Simulation summary

Compound; Case; Method; Remark; log_10 K (25 °C)
reaction [VO(OH)3] + C6H8O7 ⇌ [VO(C6H6O7)(OH)(H2O)] + H2O in aqueous solution; ligand, in any protonation state: citrate; r2SCAN-D4/SMD//B3LYP-D4 with 12 explicit outer waters; not checked against measurements, and ωB97M-V/SMD's mean absolute error on binding constants is 2.5 log units; 4.0
aqueous reaction [TaO(OH)4(H2O)]⁻ + C2H4O3 → [Ta(C2H2O3)(OH)4]⁻ + 2 H2O; ligand, in any protonation state: glycolate; ωB97M-V/SMD//B3LYP-D4 with 12 explicit outer waters plus a DLPNO-CCSD(T) correction found without them; not checked against measurements, and ωB97M-V/SMD's mean absolute error on binding constants is 2.5 log units; 6.8
aqueous-phase complexation reaction MoO(OH)3(H2O) + C6H8O7 ⇌ MoO(C6H5O7)(H2O)2 + 2 H2O; ligand, in any protonation state: citrate; PBE0-D3(BJ)/SMD//B3LYP-D4 with 12 explicit outer waters; not checked against measurements, and ωB97M-V/SMD's mean absolute error on binding constants is 2.5 log units; 7.5
association of [As(HPO4)(OH)4]⁻ with H3PO4 in aqueous solution, yielding [As(H2PO4)2(OH)4]⁻; ligand, in any protonation state: phosphate; PBE0-D3(BJ)/SMD//B3LYP-D4 with 12 explicit outer waters; not checked against measurements, and ωB97M-V/SMD's mean absolute error on binding constants is 2.5 log units; -5.5
solution-phase equilibrium C6H6O2 + [Hf(OH)2(H2O)6]²⁺ ⇌ [Hf(C6H4O2)(H2O)6]²⁺ + 2 H2O (solvent: water); ligand, in any protonation state: catecholate; LC-ωPBE-D3(BJ)/SMD//B3LYP-D4 with no outer waters; not checked against measurements, and ωB97M-V/SMD's mean absolute error on binding constants is 9.3 log units; 5.5
reaction of aqueous CrO2(OH)2 with C3H4O4 to form CrO2(C3H3O4)(OH)(H2O); ligand, in any protonation state: malonate; r2SCAN-D4/SMD//B3LYP-D4 with 12 explicit outer waters; "not checked against measurements, and ωB97M-V/SMD's mean absolute error on binding constants is 2.5 log units; a species often fell apart among outer waters; a species may have a lower form"; -6.1
aqueous equilibrium [Hf(OH)4(H2O)2] + H3P2O7⁻ + H⁺ ⇌ [Hf(H2P2O7)(OH)2(H2O)4]; ligand, in any protonation state: pyrophosphate; r2SCAN-D4/SMD//B3LYP-D4 with no outer waters and a literature proton hydration energy; not checked against measurements, and ωB97M-V/SMD's mean absolute error on binding constants is 9.3 log units; 18.0
reaction [NbO(OH)3(H2O)2] + C2H4O2 ⇌ [NbO(C2H3O2)(OH)2(H2O)2] + H2O in aqueous solution; ligand, in any protonation state: acetate; LC-ωPBE-D3(BJ)/SMD//B3LYP-D4 with no outer waters; not checked against measurements, and ωB97M-V/SMD's mean absolute error on binding constants is 9.3 log units; 2.5